Q: What does r²SCAN+rVV10 give for a 3-atom molybdenum cluster supported on hydroxylated α-Al2O3(0001) bearing 15.3 bridging OH per square nanometre (most stable configuration found, no reaction with the surface) (remark: this method missed its lab check; rests on an intact structure that is metastable against reacting with the surface)?
A: The island binding energy per atom with respect to well-separated adatoms (> 0 if bound) is 1.57 eV and the reaction energy for cluster(N) → cluster(N−1) + isolated adatom, all adsorbed is 1.82 eV.

Task: estimate the PBEsol result for a 2-atom W cluster on bare TiN(111), ending in Ti (lowest form found, unreacted with the surface) (remark: the same calculation in r2SCAN+rVV10 missed its lab check; includes a change of the slab's own moment; the program warned about an electronic state; the slab's magnetism may be an artefact).
Answer: island binding energy per atom with respect to well-separated adatoms (> 0 if bound) 0.88 eV, reaction energy for cluster(N) → cluster(N−1) + isolated adatom, all adsorbed 1.75 eV, ΔE per atom relative to bulk metal 1.99 eV and mean adsorption energy per atom relative to free atoms (positive = exothermic) 7.15 eV

Q: What does PBEsol give for the Ni_2 cluster on a 1T-HfS2 monolayer (most stable configuration found, no reaction with the surface) (remark: the same calculation in r2SCAN+rVV10 missed its lab check; a cluster changed between flat and heaped in this method)?
A: The island binding energy per atom with respect to well-separated adatoms (> 0 if bound) is -0.46 eV, the reaction energy for cluster(N) → cluster(N−1) + isolated adatom, all adsorbed is -0.91 eV, the ΔE per atom relative to bulk metal is 0.67 eV and the mean adsorption energy per atom relative to free atoms (positive = exothermic) is 4.79 eV.

Task: estimate the r²SCAN+rVV10 result for a 2-atom Ru cluster on the bare ZrN(100) surface (most stable configuration found, no reaction with the surface) (remark: this method missed its lab check).
Answer: island binding energy per atom with respect to well-separated adatoms (> 0 if bound) 0.32 eV, reaction energy for cluster(N) → cluster(N−1) + isolated adatom, all adsorbed 0.64 eV, ΔE per atom relative to bulk metal 1.81 eV and mean adsorption energy per atom relative to free atoms (positive = exothermic) 4.86 eV

Q: What does r²SCAN+rVV10 give for Cu ad-cluster of 3 atoms on a freestanding MoS2 sheet one layer thick, lacking one in 16 of its top S atoms (most stable configuration found, no reaction with the surface) (remark: this method missed its lab check; each separated part has a vacancy of its own)?
A: The island binding energy per atom with respect to well-separated adatoms (> 0 if bound) is -0.29 eV and the reaction energy for cluster(N) → cluster(N−1) + isolated adatom, all adsorbed is -0.10 eV.

Q: What does r²SCAN+rVV10 give for a 5-atom Al cluster on Cu(111) (lowest form found, unreacted with the surface) (remark: this method missed its lab check; a larger cell may hold a lower, longer shape)?
A: The island binding energy per atom with respect to well-separated adatoms (> 0 if bound) is 0.45 eV, the reaction energy for cluster(N) → cluster(N−1) + isolated adatom, all adsorbed is 0.91 eV, the ΔE per atom relative to bulk metal is -0.04 eV, the mean adsorption energy per atom relative to free atoms (positive = exothermic) is 3.78 eV and the E_3 + E_2 − EN (adsorbed clusters, N the total number of atoms) is 1.12 eV.

Task: estimate the r²SCAN+rVV10 result for cluster of 2 Rh atoms on Ti(0001) (most stable configuration found, no reaction with the surface) (remark: this method missed its lab check; the slab's magnetism may be an artefact).
Answer: island binding energy per atom with respect to well-separated adatoms (> 0 if bound) 0.17 eV, reaction energy for cluster(N) → cluster(N−1) + isolated adatom, all adsorbed 0.35 eV, ΔE per atom relative to bulk metal -0.70 eV and mean adsorption energy per atom relative to free atoms (positive = exothermic) 6.48 eV

Task: estimate the r²SCAN+rVV10 result for a 2-atom copper cluster supported on α-cristobalite SiO2(101) with Si-H groups at a coverage of 4.9 nm⁻² (most stable configuration found, no reaction with the surface) (remark: this method missed its lab check).
Answer: island binding energy per atom with respect to well-separated adatoms (> 0 if bound) 1.32 eV, reaction energy for cluster(N) → cluster(N−1) + isolated adatom, all adsorbed 2.64 eV, ΔE per atom relative to bulk metal 2.46 eV and mean adsorption energy per atom relative to free atoms (positive = exothermic) 1.67 eV

Q: What does PBEsol give for Au_2/WC(0001)-W (clean surface, W-terminated) (most stable configuration found, no reaction with the surface) (remark: the same calculation in r2SCAN+rVV10 missed its lab check)?
A: The island binding energy per atom with respect to well-separated adatoms (> 0 if bound) is 0.01 eV, the reaction energy for cluster(N) → cluster(N−1) + isolated adatom, all adsorbed is 0.02 eV, the ΔE per atom relative to bulk metal is -0.32 eV and the mean adsorption energy per atom relative to free atoms (positive = exothermic) is 4.06 eV.

Q: What does rev-vdW-DF2 give for a 2-atom Cu cluster on Si(100)-(2×1), with one F on each dimer atom (lowest form found, including any reaction with the surface) (remark: the same calculation in r2SCAN+rVV10 missed its lab check; an atom lies within the surface; includes the cost of raising sunken adatoms to the surface; it reacts with the surface, and a lower structure may well be missing)?
A: The island binding energy per atom with respect to well-separated adatoms (> 0 if bound) is 0.41 eV.

Task: estimate the PBEsol result for a 5-atom Ru cluster on bare monoclinic HfO2(-111) (lowest form found, unreacted with the surface) (remark: the same calculation in r2SCAN+rVV10 missed its lab check; rests on an intact structure that is metastable against reacting with the surface).
Answer: island binding energy per atom with respect to well-separated adatoms (> 0 if bound) 1.80 eV and reaction energy for cluster(N) → cluster(N−1) + isolated adatom, all adsorbed 3.09 eV

Task: estimate the PBEsol result for a 6-atom Sn nanocluster on Ru(0001) with O occupying 25% of the hcp hollows in a (2×2) superstructure (most stable configuration found, no reaction with the surface) (remark: the same calculation in r2SCAN+rVV10 missed its lab check; a larger cell may hold a lower, longer shape).
Answer: island binding energy per atom with respect to well-separated adatoms (> 0 if bound) 0.02 eV, reaction energy for cluster(N) → cluster(N−1) + isolated adatom, all adsorbed -0.20 eV, E_4 + E_2 − EN (adsorbed clusters, N the total number of atoms) 0.09 eV and E_3 + E_3 − EN (adsorbed clusters, N the total number of atoms) -0.64 eV